First-principles data

Task: estimate the RPBE//rev-vdW-DF2 result for decomposition of adsorbed CCHCHCO to adsorbed CHCHC and adsorbed CO on the Ni(111) surface.
Answer: transition-state energy relative to the adsorbed reactant 0.53 eV

Q: What does rev-vdW-DF2 give for CH3NC(CH3)NCH2* → CH3CNCH2* + CH3N* on Ni/Si-terminated NiSi(111) (remark: this method missed its lab check; the surface itself rearranges)?
A: The transition-state energy relative to the adsorbed reactant is 1.14 eV and the apparent activation energy relative to the gas-phase reactant is -2.13 eV.

Task: estimate the RPBE//rev-vdW-DF2 result for the reaction CCHCHO* → CHCHC* + O* on Ir(111).
Answer: transition-state energy relative to the adsorbed reactant 1.68 eV

Task: estimate the r2SCAN+rVV10//rev-vdW-DF2 result for the decomposition of surface-bound CH2OH to surface-bound CH2 and OH on silicon-terminated tetragonal MoSi2(112) (remark: the same calculation in rev-vdW-DF2 missed its lab check).
Answer: transition-state energy relative to the adsorbed reactant 0.91 eV

Q: What does r2SCAN+rVV10//rev-vdW-DF2 give for the reaction SiHN(CH3)2* → N(CH3)2* + SiH* on Si-terminated CoSi2(111) (remark: the same calculation in rev-vdW-DF2 missed its lab check)?
A: The transition-state energy relative to the adsorbed reactant is 0.44 eV.

Task: estimate the r2SCAN+rVV10//rev-vdW-DF2 result for the reaction AlI* → Al* + I* on Al-terminated γ-TiAl(110) (remark: the same calculation in rev-vdW-DF2 missed its lab check; the energy of spin polarization is rev-vdW-DF2's; the slab's lower magnetic state isn't used).
Answer: transition-state energy relative to the adsorbed reactant 0.95 eV and apparent activation energy relative to the gas-phase reactant -2.00 eV

Task: estimate the optB88-vdW//rev-vdW-DF2 result for the reaction MoO(NH2)(OH)* → MoO2(NH2)* + H* on Mo/N-terminated β-Mo2N(001) (remark: the same calculation in rev-vdW-DF2 missed its lab check).
Answer: transition-state energy relative to the adsorbed reactant 0.96 eV

Task: estimate the rev-vdW-DF2 result for the elementary step BH2N(C(CH3)(NCH(CH3)2))(CH(CH3)2)* → BHN(C(CH3)(NCH(CH3)2))(CH(CH3)2)* + H* over Cu(111) (remark: this method missed its lab check).
Answer: transition-state energy relative to the adsorbed reactant 0.64 eV and apparent activation energy relative to the gas-phase reactant -0.42 eV

Q: What does RPBE//rev-vdW-DF2 give for the reaction SiHI2* → SiHI* + I* on Si-terminated MnP-type RhSi(011) (axes b < a < c)?
A: The transition-state energy relative to the adsorbed reactant is 0.07 eV.

Task: estimate the RPBE//rev-vdW-DF2 result for the reaction CoO(Cp)* → Co(Cp)* + O* on Co(0001) (remark: the barrier may be too low, as DFT didn't follow the whole path; the barrier may be far too high, as the path may not begin at the reactant's lowest pose).
Answer: transition-state energy relative to the adsorbed reactant 1.47 eV

Task: estimate the optB88-vdW//rev-vdW-DF2 result for the loss of one F atom from adsorbed MoO2F to the Mo(111) surface, leaving MoO2* and F* (remark: the same calculation in rev-vdW-DF2 missed its lab check; the saddle has no imaginary mode on a rigid slab).
Answer: transition-state energy relative to the adsorbed reactant 0.27 eV

Task: estimate the optB88-vdW//rev-vdW-DF2 result for the surface reaction CH2CCHCCH_ads → CHCCHCCH_ads + H_ads on CoAl(110), Al/Co termination (remark: the same calculation in rev-vdW-DF2 missed its lab check).
Answer: transition-state energy relative to the adsorbed reactant 0.53 eV and apparent activation energy relative to the gas-phase reactant -3.64 eV

Q: What does RPBE//rev-vdW-DF2 give for the loss of one H atom from adsorbed CHC to the Ru(10-15) surface, leaving C2* and H*?
A: The transition-state energy relative to the adsorbed reactant is 0.81 eV.

Task: estimate the rev-vdW-DF2 result for CHNH2* dissociation to NH2* + CH* on NiSi2(111)-Si (remark: this method missed its lab check).
Answer: transition-state energy relative to the adsorbed reactant 1.11 eV

Task: estimate the optB88-vdW//rev-vdW-DF2 result for the surface reaction cyclo[C(C)CHCHCHCH](ads) → cyclo[C(C)CCHCHCH](ads) + H(ads) on Rh(111) (remark: the same calculation in rev-vdW-DF2 missed its lab check).
Answer: transition-state energy relative to the adsorbed reactant 1.13 eV

Q: What does optB88-vdW//rev-vdW-DF2 give for the TaN(10-11) surface reaction Ta(NH3)I3* → Ta(NH3)I2* + I* (ε phase, N-terminated slab) (remark: the same calculation in rev-vdW-DF2 missed its lab check; the saddle has no imaginary mode on a rigid slab)?
A: The transition-state energy relative to the adsorbed reactant is 0.03 eV.

Task: estimate the r2SCAN+rVV10//rev-vdW-DF2 result for the surface reaction SiHBr2(ads) → SiBr2(ads) + H(ads) on C49-TiSi2(021) with Si termination (lattice parameters a < c < b) (remark: the same calculation in rev-vdW-DF2 missed its lab check).
Answer: transition-state energy relative to the adsorbed reactant 0.52 eV

Task: estimate the optB88-vdW//rev-vdW-DF2 result for the surface reaction AlBr2Cl_ads → AlBrCl_ads + Br_ads on Al3Sc(111), Al/Sc termination (remark: the same calculation in rev-vdW-DF2 missed its lab check).
Answer: transition-state energy relative to the adsorbed reactant 0.12 eV and apparent activation energy relative to the gas-phase reactant -1.91 eV

Q: What does optB88-vdW//rev-vdW-DF2 give for the reaction SiClI* → SiCl* + I* on Si-terminated TiSi(210) (axes b < c < a) (remark: the same calculation in rev-vdW-DF2 missed its lab check)?
A: The transition-state energy relative to the adsorbed reactant is 0.09 eV.

Q: What does r2SCAN+rVV10//rev-vdW-DF2 give for *CH3NH2 → *CH3NH + *H on Mo3Si(110) (Si-terminated) (remark: the same calculation in rev-vdW-DF2 missed its lab check)?
A: The transition-state energy relative to the adsorbed reactant is 1.46 eV and the apparent activation energy relative to the gas-phase reactant is 0.09 eV.

Task: estimate the RPBE//rev-vdW-DF2 result for the loss of one H atom from adsorbed WHCl4 to the W(110) surface, leaving WCl4* and H*.
Answer: transition-state energy relative to the adsorbed reactant 0.54 eV

Q: What does RPBE//rev-vdW-DF2 give for cyclo[CH2CH2CH2CH2CH]* → cyclo[CH2CH2CH2CHCH]* + H* on the Si-terminated (10-12) surface of NbSi2?
A: The transition-state energy relative to the adsorbed reactant is 1.23 eV.

Q: What does RPBE//rev-vdW-DF2 give for *SiHF3 → *SiF3 + *H on Mo5Si3(110) (Si-terminated) (remark: the saddle is mainly another motion than the bond's breaking; the reactant is unbound in this method, so this means little)?
A: The transition-state energy relative to the adsorbed reactant is 0.29 eV.

Task: estimate the rev-vdW-DF2 result for the reaction Al(acac)Cl* → Al(acac)* + Cl* on Al-terminated RuAl(100) (acac: acetylacetonate) (remark: this method missed its lab check; the saddle has no imaginary mode on a rigid slab).
Answer: transition-state energy relative to the adsorbed reactant 0.75 eV

Q: What does r2SCAN+rVV10//rev-vdW-DF2 give for CCHCHC* dissociation to 2 CHC* on the N/Ti termination of TiN(100) (remark: the same calculation in rev-vdW-DF2 missed its lab check; a much lower path may exist)?
A: The transition-state energy relative to the adsorbed reactant is 1.99 eV.

Task: estimate the RPBE//rev-vdW-DF2 result for the reaction CH3NCH2* → CH3NCH* + H* on Si-terminated ZrSi2(021) (axes c < a < b).
Answer: transition-state energy relative to the adsorbed reactant 0.88 eV and apparent activation energy relative to the gas-phase reactant 0.06 eV

Q: What does optB88-vdW//rev-vdW-DF2 give for the reaction Cu(acac)2* → Cu(acac)* + acac* on Al-terminated θ-CuAl2(001) (acac: acetylacetonate) (remark: the same calculation in rev-vdW-DF2 missed its lab check; a bond is so stretched that an adsorbate may be little more than its pieces; the saddle has no imaginary mode on a rigid slab; the surface itself rearranges; it probably has a faster way to split)?
A: The transition-state energy relative to the adsorbed reactant is 0.20 eV.

Q: What does optB88-vdW//rev-vdW-DF2 give for O atom transfer from adsorbed OSiO to the Si-terminated (112) surface of tetragonal WSi2, leaving SiO* (remark: the same calculation in rev-vdW-DF2 missed its lab check; the surface itself rearranges)?
A: The transition-state energy relative to the adsorbed reactant is 0.75 eV.

Q: What does rev-vdW-DF2 give for SiF3N(CH3)2* → N(CH3)2* + SiF3* on Co/Si-terminated CoSi(100) (remark: this method missed its lab check; the saddle is mainly another motion than the bond's breaking)?
A: The transition-state energy relative to the adsorbed reactant is 0.53 eV and the apparent activation energy relative to the gas-phase reactant is -0.37 eV.